Simulation summary

bare (0001)-oriented β-Si$_3$N$_4$ surface, F atom (in F4Mo; bonded to Mo; F-Mo 1.83 Å; one of 2 alike) of reacted MoF6 (split into F3Mo (on N) and 3 × F (on Si)), coverage 0.67 per nm² by HSE06 ΔSCF on r2SCAN+rVV10 geometries (remark: not checked against measurements; the surface is metastable, as it has a lower form; other products may be lower; less sure, as electrons probably drifted into a level that the hole pulls down) -> E$_B$(F 1s) − E$_B$(F 1s, F bonded to Mo in MoF$_6$ gas) -1.97 eV